Calculated properties

crystal	space group	system	functional	remark	result
monoclinic ZrO2	P21/c	Ti on Zr's site next to Y on Zr's site, charge -1, atom: O with 1 Ti at 1.82 Å, 1 Zr at 2.18 Å and 1 Y at 2.26 Å, 1.8 Å from the defect	r2SCAN ΔSCF	such values missed their lab check	O 1s binding energy shift with respect to the corresponding site in the pristine bulk -0.12 eV; ΔEB(O 1s) relative to the perfect-crystal O site average -0.34 eV; O 1s initial-state CLS vs. the equivalent site in defect-free bulk 0.07 eV; ΔEB(O 1s) due to final-state effects (vs. the same site in the pristine host) -0.19 eV
clean (001) face of HfO2 in the monoclinic phase	-	O atom (bonded to C, and to 2 Hf of the surface) of intact adsorbed CO2, coverage 0.95 per nm²	PBEsol ΔSCF on r2SCAN+rVV10 geometries	not checked against measurements; the surface is metastable, as it has a lower form	O 1s core-electron binding energy shift (ΔCEBE) relative to O bound to C in an isolated CO2 molecule -2.96 eV
hexagonal La2O3	P-3m1	Hf on La's site next to interstitial O, charge +1, on the O site with 6 La at 2.73 Å, atom: O with 1 O at 1.47 Å, 1 Hf at 2.24 Å and 3 La at 2.50 to 3.11 Å, part of the defect	HSE06 ΔSCF on r2SCAN geometries	such values missed their lab check	ΔEB(O 1s) relative to the perfect-crystal O site average 3.12 eV
slab of GaN with SiO2-covered polar faces	-	O atom (bonded to 2 Si at 1.57 to 1.68 Å with an angle of 132°; 2.9 Å from the defect's centre; 3.2 Å into the amorphous SiO2 from the interface at the Ga face (0001) of GaN) at an O vacancy (charge +2; 0.7 Å into the amorphous SiO2 from the interface at the Ga face (0001) of GaN) in a stack	HSE06 ΔSCF	atoms' shifts narrowly missed their lab check; one small model of the interface	O 1s core-level shift with respect to the mean binding energy in the interior of a-SiO2 without the defect 2.13 eV